According to PBE0-D3(BJ)//ωB97X-D3(BJ), the gas-phase dissociation SiCl4(NHMe2) → SiCl3(NHMe2) + Cl (remark: not checked against measurements) has a 0 K bond dissociation energy of 4.09 eV. According to r2SCAN-D4//ωB97X-D3(BJ), the gas-phase dissociation RuCp(allyl) → Ru(allyl) + Cp (remark: not checked against measurements) has a 0 K bond dissociation energy of 4.32 eV. At the ωB97M-V//ωB97X-D3(BJ) level, the dissociation of gaseous C$_2$F$_5$CN into C$_2$F$_5$ and CN (parent molecule: pentafluoropropionitrile) (remark: not checked against measurements) shows a 0 K bond dissociation energy of 4.98 eV. At the B2GP-PLYP-D3(BJ)//ωB97X-D3(BJ) level, the gas-phase dissociation MoF2Cl3 → MoFCl3 + F (remark: not checked against measurements) shows a 0 K bond dissociation energy of 3.56 eV. According to PBE0-D3(BJ)//ωB97X-D3(BJ), the gas-phase dissociation SiMe3(OAc) → SiMe3 + OAc (remark: not checked against measurements) has a 0 K bond dissociation energy of 4.96 eV. According to PBE0-D3(BJ)//ωB97X-D3(BJ), Br atom loss from gaseous SiHFBrI to form SiHFI (remark: not checked against measurements) has a 0 K bond dissociation energy of 3.92 eV. According to PBE0-D3(BJ)//ωB97X-D3(BJ), the dissociation of gaseous AlCl(NH$_3$) into AlCl and NH$_3$ (remark: not checked against measurements) has a 0 K bond dissociation energy of 0.51 eV. At the B2GP-PLYP-D3(BJ)//ωB97X-D3(BJ) level, the gas-phase dissociation Ru(EtCp)(CO) → Ru(EtCp) + CO (remark: not checked against measurements) shows a 0 K bond dissociation energy of 2.54 eV. According to ωB97M-V//ωB97X-D3(BJ), O atom loss from gaseous MoOBr$_3$ to form MoBr$_3$ (remark: not checked against measurements; unsure, as CCSD(T) disagrees) has a 0 K bond dissociation energy of 5.85 eV. According to PBE0-D3(BJ)//ωB97X-D3(BJ), Br atom loss from gaseous PF$_2$Br to form PF$_2$ (remark: not checked against measurements) has a 0 K bond dissociation energy of 2.97 eV. According to CCSD(T)//ωB97X-D3(BJ), the gas-phase dissociation Ta(NtBu)H3 → TaH3 + NtBu (remark: not checked against measurements) has a 0 K bond dissociation energy of 6.83 eV. According to CCSD(T)//ωB97X-D3(BJ), the gas-phase dissociation SiMe3(iPr) → SiMe2(iPr) + CH3 (remark: not checked against measurements) has a 0 K bond dissociation energy of 3.94 eV.